Computed values

| compound | system | method | remark | EB(N 1s) (adsorbate-free surface E_vac = 0, calibrated to one experimental line) [eV] |
|---|---|---|---|---|
| α-cristobalite SiO2(101) with 4.9 single silanols per nm² | N atom (in C6H17N3Sn; bonded to 2 C and Sn; accepting an H bond from O; one of 3 alike) of the adsorbed product of the step O-Sn(NMe2)3* + H → O-Sn(NMe2)2(NMeCH2)* + H2 (earlier: Sn(NMe2)4 binds at O-H and loses NMe2 as HNMe2), coverage 0.61 per nm² | HSE06 ΔSCF on r2SCAN+rVV10 geometries | its lab check passed, but had no case like this; the product may have lower forms; less sure, as electrons probably drifted into a level that the hole pulls down | 404.51 |